Computed values

| crystal | space group | system | theory | remark | result | expt. |
|---|---|---|---|---|---|---|
| ReTe2 | P-1 | - | rVV10 | - | hole mass (harmonic mean over directions) 0.602 m_e | - |
| NaAl11N12 | No. 1 | near configuration | r²SCAN+rVV10 | doubtful: it includes the strain energy of another functional's geometry | interaction energy of the pair (negative for attraction) -0.490 eV | - |
| CsRbPdH4 | I-4m2 | - | r2SCAN | - | shear modulus (Hill average) 5.38 GPa; Young's modulus (Hill average) 14.20 GPa; energy of mixing from Rb2PdH4 and Cs2PdH4 in the I4/mmm structure 7.357 meV/atom; Poisson's ratio (Hill average) 0.320; longitudinal speed of sound in a polycrystal 2.458 km/s; transverse speed of sound in a polycrystal 1.265 km/s | - |
| monoclinic LaTaO4 | No. 14 | Pb substituting for Ta, 25% Pb doping | r2SCAN | doubtful: the cell isn't fully relaxed | net spin moment of the cell 1 μB; largest spin moment on one atom 0.410 μB | - |
| Ga3Al5PAs7 | Pm | - | r2SCAN | - | lattice constant a 9.780 Å; lattice constant b 3.996 Å; lattice constant c 9.783 Å; β of the conventional cell 109.5 ° | - |
| KCaBr3(0001) surface | No. 148 | 14.3 Å thick film | HSE06 | - | ionization potential 8.30 eV | - |
| Sr6V4AsO15 | R3m | - | LDA+U | - | largest spin moment on one atom 0.324 μB | - |
| Sc2MnFeCGe2 | No. 8 | - | PET-OMat-S (machine-learned potential) | - | bulk modulus 125 GPa | - |
| TeP2O6F2 | P-3 | - | r²SCAN+rVV10 | - | calculated band gap 4.25 eV | - |
| PdAu3 | No. 194 | - | AM05 | - | density of states within about 0.2 eV of the Fermi level 0.313 states/eV per atom | - |
| Hf2S3Se | P3m1 | - | rev-vdW-DF2 | - | calculated widest gap near the Fermi level 0.501 eV; calculated gap between filled and empty levels 0.501 eV | - |
| CrZrTaC3 | Imm2 | N substituting for C (site 1 of 3), 1 in 15 | PBEsol+DMFT | - | largest lasting moment of a d shell in the paramagnet 1.954 μB; largest instantaneous moment of a d shell 2.575 μB | - |
| SnHfGe2O7 | No. 5 | neutral F interstitial, 33 atoms per supercell | PBEsol | - | net spin moment of the cell 1 μB; largest spin moment on one atom 0.211 μB | - |
| Pd2Ni2SnGe | No. 2 | - | HSE06 | - | density of states within about 0.4 eV of the Fermi level 0.192 states/eV per atom; energy of mixing from PdNiSn and PdNiGe in the P21/m structure 30.81 meV/atom | - |
| TiVGe | P4/nmm | (001) surface, 21.0 Å film | r2SCAN | - | mean distance to the nearest neighbour 2.564 Å; distance between the film's outermost nuclei 18.66 Å; shortest distance between two atoms 2.526 Å | - |
| MgAg2GeTe4 | I-42m | - | WC | - | calculated band gap 0.00 eV | - |
| Th3Pt4 | R-3 | - | HSE06 | - | formation energy -1.38 eV per atom | - |
| Al6PAsSb4 | No. 1 | - | HSE06 | - | calculated widest gap near the Fermi level 1.490 eV; calculated gap between filled and empty levels 1.490 eV | - |
| alpha-TeO2 | P41212 | Li substituting for Te, 6.25% Li | HSE06 | - | calculated widest gap near the Fermi level 1.817 eV; calculated gap between filled and empty levels 1.223 eV; net spin moment of the cell 1 μB; largest spin moment on one atom 0.189 μB | undoped TeO2 (α, P41212): optical gap 3.75 eV |
| ScVO4 | Cmcm | Hf substituting for V, 1 in 6 | TASK | - | net spin moment of the cell 1 μB; largest spin moment on one atom 0.305 μB | - |
| TiFe2Rh(110) surface | No. 216 | 8.3 Å thick film | r2SCAN | doubtful | net magnetic moment 1.16 μB per atom | - |
| Li2MnBr4 | Cmmm | Pt substituting for Li, 1 in 8 | LDA | - | net spin moment of the cell 21 μB; largest spin moment on one atom 4.603 μB | - |
| TiP2S6 | No. 146 | freestanding sheet, 1L nanosheet | EV93 | - | ionization potential 6.16 eV | - |
| MnAg3Se4(100) surface | No. 121 | 8.8 Å thick film | HSE06 | - | calculated band gap 0.00 eV | - |
| TaV3Pt4 | No. 42 | - | HSE06 | - | formation energy -0.66 eV per atom | - |
| Pb3S2Se(010) surface | No. 11 | 8.4 Å thick film | WC | - | electron affinity 3.28 eV | - |
| Cu6NbWTe8 | No. 115 | neutral Cu vacancy (site 2 of 3), 32-atom supercell, elemental reference states | PET-OMAD-S (machine-learned potential) | - | formation energy 0.53 eV | - |
| ZrGeO4 | No. 88 | Fe substituting for Ge, substituted fraction x = 1/8 | DSH | - | calculated gap between filled and empty levels 2.305 eV; net spin moment of the cell 4 μB; largest spin moment on one atom 3.849 μB | - |
| HfCoSi(100) surface | No. 129 | 5.5 Å thick film | r2SCAN | - | density of states within about 0.2 eV of the Fermi level 0.933 states/eV per atom | - |
| Sc2In3AlN6 | P31m | - | PBEsol | - | formation energy -0.82 eV per atom | - |
| Cu6SeS3Cl4 | No. 146 | - | v2-sregTM | - | calculated band gap 0.00 eV | - |
| cubic SrTiO3 | Pm-3m | - | GW (G0W0 from r²SCAN) | - | calculated widest gap near the Fermi level 3.447 eV; calculated gap between filled and empty levels 3.447 eV | band gap 3.2 eV (bulk) |